First-principles data

* wurtzite CdSe (space group P63mc), (10-10) surface, 11.2 Å film: r2SCAN+D4 electron affinity 4.40 eV; vs observed: CdSe (P63mc): electron affinity = 4.95 eV (approximate value)
* AlNbCN(11-20) (space group No. 156), 6.4 Å thick: r2SCAN+SOC ionization energy 3.98 eV